Computed values

Compound	Symmetry	Theory	Formation enthalpy [eV atom⁻¹]
Ca₂Sn₂SbP	P4mm	PET-MAD-S 1.6 (machine-learned potential)	-0.73